First-principles data

| crystal | method | remark | static dielectric constant |
|---|---|---|---|
| a-AlLaON (26.4 at.% Al, 15.5 at.% La, 48.2 at.% O and 9.9 at.% N) | DFT (r2SCAN) | a learned potential made the glass | 15.4 |
| a-Te-Si (31 at.% Si, balance Te) | DFT (r2SCAN) | a learned potential made the glass | 10.8 |
| amorphous Sn45Zn26In18Hf11 oxide | DFT (r2SCAN) | a learned potential made the glass | 17.8 |
| a-Te-Ge-Si (34 at.% Ge and 30 at.% Si, balance Te) | DFT (r2SCAN) | a learned potential made the glass | 19.6 |
| amorphous Hf62Al22Si8Zr8 oxide | DFT (r2SCAN) | a learned potential made the glass | 15.1 |
| a-HfAlON (20.6 at.% Hf, 16.8 at.% Al, 55.1 at.% O and 7.5 at.% N) | DFT (r2SCAN) | a learned potential made the glass | 14.5 |
| amorphous hafnium silicon oxide (Hf₀.₇₂Si₀.₂₈O₂) | DFT (r2SCAN) | a learned potential made the glass | 13.6 |
| a-Se-Ge-Si-S (28 at.% Ge, 24 at.% Si and 10 at.% S, balance Se) | DFT (r2SCAN) | a learned potential made the glass | 11.3 |
| a-Se-Ge-Sb-As (26 at.% Ge, 13 at.% Sb and 5 at.% As, balance Se) | DFT (r2SCAN) | a learned potential made the glass | 15.3 |
| amorphous Al55Ca26P19 oxide | DFT (r2SCAN) | a learned potential made the glass | 8.28 |
| amorphous Sb25Ge23Te42Se10 | DFT (r2SCAN) | a learned potential made the glass | 41.7 |
| amorphous silicon boron titanium oxide (B/(Si+B+Ti) = 0.25, Ti/(Si+B+Ti) = 0.22) | DFT (r2SCAN) | a learned potential made the glass | 5.51 |
| a-SiCaON (31.7 at.% Si, 5.2 at.% Ca, 52.4 at.% O and 10.7 at.% N) | DFT (r2SCAN) | a learned potential made the glass | 5.93 |
| amorphous Al42Mg34Ti16Hf8 oxide | DFT (r2SCAN) | a learned potential made the glass | 11.6 |
| a-Hf-Si-O (cation ratio Hf:Si = 89:11) | DFT (r2SCAN) | a learned potential made the glass | 17.5 |
| amorphous aluminum boron silicon oxide (B/(Al+B+Si) = 0.24, Si/(Al+B+Si) = 0.1) | DFT (r2SCAN) | a learned potential made the glass | 7.74 |
| amorphous tantalum barium oxide (Ba/(Ta+Ba) = 0.36) | DFT (r2SCAN) | a learned potential made the glass | 14.6 |
| amorphous tantalum aluminum hafnium oxide (Al/(Ta+Al+Hf) = 0.39, Hf/(Ta+Al+Hf) = 0.19) | DFT (r2SCAN) | a learned potential made the glass | 13.5 |
| a-HfSiAlON (16 at.% Hf, 13.6 at.% Si, 10.4 at.% Al, 30 at.% O and 30 at.% N) | DFT (r2SCAN) | a learned potential made the glass | 14.8 |
| a-SiZrON (34.4 at.% Si, 7 at.% Zr, 10 at.% O and 48.6 at.% N) | DFT (r2SCAN) | a learned potential made the glass | 10.8 |
| amorphous tin indium aluminum gallium oxide (In/(Sn+In+Al+Ga) = 0.21, Al/(Sn+In+Al+Ga) = 0.2, Ga/(Sn+In+Al+Ga) = 0.15) | DFT (r2SCAN) | a learned potential made the glass | 14.1 |
| amorphous lanthanum silicon oxide (Si/(La+Si) = 0.36) | DFT (r2SCAN) | a learned potential made the glass | 16.9 |
| amorphous titanium germanium niobium tantalum oxide (Ge/(Ti+Ge+Nb+Ta) = 0.31, Nb/(Ti+Ge+Nb+Ta) = 0.26, Ta/(Ti+Ge+Nb+Ta) = 0.11) | DFT (r2SCAN) | a learned potential made the glass | 16.5 |
| amorphous Hf72Ba28 oxide | DFT (r2SCAN) | a learned potential made the glass | 17.0 |
| amorphous hafnium lanthanum oxide (La/(Hf+La) = 0.43) | DFT (r2SCAN) | a learned potential made the glass | 23.6 |
| a-SiCaYON (25.8 at.% Si, 13.7 at.% Ca, 3.4 at.% Y, 30.2 at.% O and 26.8 at.% N) | DFT (r2SCAN) | a learned potential made the glass | 10.5 |
| amorphous hafnium lanthanum titanium aluminum oxide (La/(Hf+La+Ti+Al) = 0.25, Ti/(Hf+La+Ti+Al) = 0.25, Al/(Hf+La+Ti+Al) = 0.1) | DFT (r2SCAN) | a learned potential made the glass | 20.6 |
| amorphous As23Si19Ge18Se40 | DFT (r2SCAN) | a learned potential made the glass | 11.4 |
| amorphous Ge32Te52S16 | DFT (r2SCAN) | a learned potential made the glass | 21.8 |
| a-IGZO (Zn:In:Ga = 63:24:13) | DFT (r2SCAN) | a learned potential made the glass | 13.7 |
| amorphous Ge22Sb6Se72 | DFT (r2SCAN) | a learned potential made the glass | 10.3 |
| a-IGTO (In:Sn:Ga = 40:37:23) | DFT (r2SCAN) | a learned potential made the glass | 14.7 |